Calculated properties

## GeSiS4 (I-4), Ga substituting for Si, 1 in 5
DFT (PBE) results
ΔE_sub: 1.45 eV

## GeSSe (P3m1), phosphorus dopant on a selenium site (P_Se), 1 of 9 replaced
PET-MAD-S 1.6+D3(BJ) (machine-learned potential) results
ΔE_sub: 1.66 eV

## ReMoO6 (P4/nmm), Nb substituting for Re, 1 in 4
PET-OMAD-S (machine-learned potential) results
remark: doubtful
ΔE_sub: -2.42 eV

## AlB2-type HfB2 (P6/mmm), C substituting for B, 1 in 16
r2SCAN meta-GGA results
ΔE_sub: 2.22 eV